{"compound": "WK2O3S", "space_group": "#12", "system": "neutral tungsten-site vacancy (VW), 28-atom cell, from the pure elements", "method": "HSE", "remark": "doubtful", "ΔE_f [eV]": 3.7}
{"compound": "La2Pd6BSn", "space_group": "#12", "system": "neutral interstitial tin (Sn_i), 30-atom cell, from the pure elements", "method": "PET-OMAD-S (machine-learned potential)", "ΔE_f [eV]": 0.0}
{"compound": "V2Nb", "space_group": "#227", "system": "neutral hydrogen interstitial defect (H_i), 24-atom cell, Nb-rich", "method": "vdW-DF-cx", "remark": "doubtful: it includes the strain energy of another functional's geometry", "ΔE_f [eV]": -0.7}
{"compound": "Ga2CoMn", "space_group": "#123", "system": "neutral gallium-site vacancy (VGa), 32-atom cell, from the pure elements", "method": "GGA-PBEsol", "ΔE_f [eV]": 2.2}
{"compound": "BaAl2S2Se2", "space_group": "Cccm", "system": "neutral Se vacancy, 42-atom cell, from the pure elements", "method": "r2SCAN+rVV10", "remark": "doubtful: it includes the strain energy of another functional's geometry", "ΔE_f [eV]": 3.7}
{"compound": "Zr4Sb2AsP", "space_group": "P-3m1", "system": "neutral Sb vacancy, 32-atom cell, from the pure elements", "method": "r2SCAN+SOC", "remark": "doubtful: it includes the strain energy of another functional's geometry", "ΔE_f [eV]": 3.5}
{"compound": "La4NP2Bi", "space_group": "Cmcm", "system": "neutral La vacancy (next to 2 N), 32-atom cell, from the pure elements", "method": "HSE", "remark": "doubtful: it includes the strain energy of another functional's geometry", "ΔE_f [eV]": 6.3}
{"compound": "Ni5V3", "space_group": "#55", "system": "neutral vanadium antisite on the nickel site (site 3 of 3), 32-atom cell, Ni-rich", "method": "r²SCAN", "ΔE_f [eV]": 1.1}
{"compound": "YAlO2S", "space_group": "P4mm", "system": "neutral O vacancy, 40-atom cell, from the pure elements", "method": "HSE", "ΔE_f [eV]": 6.3}
{"compound": "YTiPt6", "space_group": "P4/mmm", "system": "neutral Ti vacancy, 32-atom cell, from the pure elements", "method": "r²SCAN", "ΔE_f [eV]": 4.5}
{"compound": "PbC2N2S2", "space_group": "C2/c", "system": "neutral N vacancy, 28-atom cell, from the pure elements", "method": "GGA-PBEsol", "ΔE_f [eV]": 2.9}
{"compound": "MoGa3", "space_group": "P42/mnm", "system": "neutral H interstitial, 32-atom cell, Ga-rich", "method": "r2SCAN+rVV10", "ΔE_f [eV]": 0.2}
{"compound": "AlCa2Sr", "space_group": "#123", "system": "neutral strontium antisite on the calcium site (SrCa), 32-atom cell, from the pure elements", "method": "PET-OMAD-S (machine-learned potential)", "ΔE_f [eV]": 0.1}
{"compound": "Cd4SSe3", "space_group": "#38", "system": "neutral cadmium-site vacancy (VCd) (next to 4 Se), 32-atom cell, from the pure elements", "method": "MACE-MPA-0 (machine-learned potential)", "ΔE_f [eV]": 2.1}
{"compound": "ZrFe10Si2", "space_group": "C2/m", "system": "neutral Fe-on-Si antisite, 26-atom cell, from the pure elements", "method": "HSE", "remark": "doubtful: it includes the strain energy of another functional's geometry", "ΔE_f [eV]": 1.4}
{"compound": "RuCaO4", "space_group": "#80", "system": "neutral copper interstitial defect (Cu_i), 24-atom cell, from the pure elements", "method": "HSE", "ΔE_f [eV]": 0.3}
{"compound": "Al3In2As3Sb2", "space_group": "#44", "system": "neutral antimony-site vacancy (VSb) (next to 4 In), 50-atom cell, from the pure elements", "method": "HSE", "remark": "doubtful: it includes the strain energy of another functional's geometry", "ΔE_f [eV]": 1.5}
{"compound": "Rb4CsF5", "space_group": "#12", "system": "neutral fluorine-site vacancy (VF) (next to 1 Cs and 5 Rb), 30-atom cell, from the pure elements", "method": "r²SCAN", "ΔE_f [eV]": 6.4}
{"compound": "LiNa3Cs2As2", "space_group": "#6", "system": "neutral lithium-site vacancy (VLi), 32-atom cell, from the pure elements", "method": "r²SCAN", "ΔE_f [eV]": 1.2}
{"compound": "TlLaI", "system": "neutral lanthanum-site vacancy (VLa) in a sheet, 24-atom cell, from the pure elements", "method": "HSE", "remark": "doubtful: it includes the strain energy of another functional's geometry", "ΔE_f [eV]": 3.7}
{"compound": "HfSc14Mg", "space_group": "#123", "system": "neutral scandium-site vacancy (VSc) (site 5 of 5), 32-atom cell, from the pure elements", "method": "GGA-PBEsol", "ΔE_f [eV]": 1.8}
{"compound": "Hf6CuGa2", "space_group": "P-62m", "system": "neutral Ga vacancy, 27-atom cell, from the pure elements", "method": "GGA-PBEsol", "ΔE_f [eV]": 3.2}
{"compound": "hafnium nitride", "space_group": "#194", "system": "neutral carbon interstitial defect (C_i), 36-atom cell, N-rich", "method": "PET-MAD-S 1.6 (machine-learned potential)", "ΔE_f [eV]": 4.9}
{"compound": "AgZr4", "space_group": "#139", "system": "neutral zirconium antisite on the silver site (ZrAg), 25-atom cell, Zr-rich", "method": "r2SCAN+SOC", "ΔE_f [eV]": 1.2}